First-principles data

formula & space group & case & theory & remark & result \\
\hline
Si(100)-(2×1), with one H on each dimer atom & - & band of the symmetric stretch of H bonded to two B (the lower in wavenumber of 2 such; one mode per cell) at the reacting site after the step Si-H* + B2H6 → Si-B2H5* + H2, 1.2 nm² cell & rev-vdW-DF2 & the product may have lower forms & harmonic frequency ω 1946 cm^-1 \\
unmodified rhodium (111) & - & ordered monolayer of the carboxylic acid C7H6O2 (R-COOH → RCOO* + ½ H2, R = phenyl) & rev-vdW-DF2 & this kind of calculation missed its lab check & optimal packing density among 3.22, 4.02 and 4.6 (lowest energy per molecule) 4.02 molecules/nm² \\
reaction Ni(tmeda)Cl2* + Al* → Ni(tmeda)Cl* + AlCl* on Al-terminated NiAl(100) & - & tmeda: tetramethylethylenediamine & rev-vdW-DF2 & this method puts whole depositions too far uphill & ΔE of reaction with adsorbates at infinite separation -0.01 eV \\
Al1 Ir1 & Pm-3m & vacancy-assisted Hf migration, initial configuration Hf on Ir site plus V(Ir), ground-state pair has Hf shifted to the Al site & optB86b-vdW on r2SCAN geometries & not checked against measurements; an upper bound; activation energies built on it missed their lab check & migration barrier in all three dimensions 3.94 eV; highest saddle-point energy for solute jumps, relative to the most stable solute–vacancy pair 1.91 eV \\